Formula  Space group  System  Functional  Remark  Result
Ag(111) [Fm-3m] on a ScBO3(10-14) [R-3c] substrate  -  -  r²SCAN+rVV10  -  closest atomic contact across the interface 2.42 angstrom; interfacial dipole 0.458 eV
Ag(111) [Fm-3m]/MgI2(0001) [P-3m1], coincidence cell 2  -  -  r²SCAN+rVV10 with HSE06 band edges  this method failed a lab check: a barrier's change between two metals on one substrate  φ_Bn 1.06 eV; φ_Bp 3.08 eV
Fd-3m ScNi2(110) on Fm-3m AgCl(110)  -  -  r²SCAN+rVV10 with HSE06 band edges  this method failed a lab check: a barrier's change between two metals on one substrate  φ_Bn 0.122 eV; φ_Bp 2.24 eV
MAX-phase Ti2AlN  -  -  r2SCAN  -  volume 13.1 Å³ per atom
Zr10Ga3Sb3  P-62m, #189  -  r2SCAN  -  shear modulus of elasticity 64 GPa; elastic modulus 162 GPa
P213 OsSi(100) on P3221 SiO2(01-11), fit 3  -  -  r²SCAN+rVV10 with HSE06 band edges  -  valence-band edge of the film above that of the substrate 3.89 eV; conduction-band edge of the film above that of the substrate -3.18 eV
ZrTe2(0001) [P-3m1] on a Cs2PbCl6(110) [Fm-3m] substrate  -  -  r²SCAN+rVV10  -  closest atomic contact across the interface 3.38 angstrom; interfacial dipole -0.976 eV
YN(100) [Fm-3m] on a HfO2(100) [Pca21] substrate  -  -  r²SCAN+rVV10  -  interfacial work of separation 1.87 J m-2; closest atomic contact across the interface 2.24 angstrom; interfacial dipole -2.00 eV
V2GaC(0001) [P63/mmc] on a TmTl(110) [Pm-3m] substrate, coincidence cell 3  -  -  r²SCAN+rVV10  -  interfacial work of separation 3.24 J m-2; closest atomic contact across the interface 2.76 angstrom; Φ(film) − Φ(substrate) 1.01 eV
CoAl deposited on BP(110)  -  -  r²SCAN with HSE06 band edges  this method failed a lab check: a barrier's change between two contacts on one III–V crystal; this method failed a lab check: a barrier's change between two nitrides or other such compounds on Si or Ge  φ_Bn 1.39 eV; φ_Bp 0.558 eV
ScPt3(100) [Pm-3m] on a CaZn2P2(10-11) [P-3m1] substrate  -  -  r²SCAN+rVV10  -  closest atomic contact across the interface 2.46 angstrom; interfacial dipole 1.48 eV
PrRh2Ge2  I4/mmm, #139  (001) surface  r2SCAN  -  γ_surf 1.23 J m-2
Fd-3m PrPt2(110) on Pnma LaAsTe(001)  -  -  r²SCAN+rVV10  this method failed a lab check: work of separation  interfacial work of separation 2.02 J m-2
Tb2O2Te(103) [I4/mmm]/GaAs(110) [F-43m] interface  -  -  r²SCAN+rVV10 with HSE06 band edges  4f levels left out  valence-band edge of the film above that of the substrate -0.189 eV; conduction-band edge of the film above that of the substrate 0.270 eV
Cu(111) [Fm-3m]/InSe(0001) [P-6m2]  -  -  r²SCAN+rVV10 with HSE06 band edges  this method failed a lab check: a barrier's change between two metals on one substrate  φ_Bn -0.118 eV; φ_Bp 1.22 eV
Fm-3m PrH2(111) on I-42d CaGeN2(110)  -  -  r²SCAN+rVV10  this method failed a lab check: work of separation  interfacial work of separation 1.57 J m-2
Fm-3m CoSi2(111) on P63/mmc CuS(0001)  -  -  r²SCAN+rVV10  -  interfacial work of separation 2.06 J m-2; closest atomic contact across the interface 2.47 angstrom; Φ(film) − Φ(substrate) 1.46 eV
Zn0.25Cd0.75Se/Cd0.4375Mg0.5625Se heterostructure on Zn0.25Cd0.75Se(001)  -  -  HSE06 + spin-orbit coupling  -  conduction-band edge of the second layer above that of the first layer 0.511 eV; valence-band edge of the first layer above that of the second layer 0.423 eV; theoretical band gap of the first layer 1.54 eV; theoretical band gap of the second layer 2.47 eV
Sr2Si(001) [Pnma] on a KH(100) [Fm-3m] substrate  -  -  r²SCAN+rVV10  -  interfacial work of separation 0.374 J m-2; closest atomic contact across the interface 2.61 angstrom; interfacial dipole 1.90 eV
SrIn2P2(0001) [P63/mmc]/MgO(100) [Fm-3m] interface  -  -  r²SCAN+rVV10 with HSE06 band edges  -  valence-band edge of the film above that of the substrate 3.25 eV; conduction-band edge of the film above that of the substrate -2.44 eV
Pnma ZrGe(110) on Pbam Bi2Al4O9(010)  -  -  r²SCAN+rVV10  this method failed a lab check: work of separation  interfacial work of separation 1.19 J m-2
La2Hf2O7(110) [Fd-3m] on an AlP(110) [F-43m] substrate  -  -  r²SCAN+rVV10  -  interfacial work of separation 1.18 J m-2; closest atomic contact across the interface 1.78 angstrom; interfacial dipole -1.77 eV
Si2CN4(100) [Aea2]/BaTe(100) [Fm-3m] interface  -  -  r²SCAN+rVV10 with HSE06 band edges  -  valence-band edge of the film above that of the substrate -2.02 eV; conduction-band edge of the film above that of the substrate 1.70 eV
Sr2MgNi16  R3m, #160  (01-12) surface  r2SCAN  -  γ_surf 1.64 J m-2